At the GGA-PBEsol level, MgZnSi2N4 (P21) (+1.6% uniaxial strain along [100]) shows a maximum first-shell Mg–neighbour separation r_max of 2.116 angstrom and an average lateral strain of -0.398 %.